Computed values

monoclinic KLiNpTe$_3$ (P2$_1$/m) was studied in r2SCAN+rVV10, where its Li–Te nearest-neighbor distance equals 2.75 Å, its Np–Te nearest-neighbor distance equals 2.98 Å and its K–Te nearest-neighbor distance equals 3.57 Å.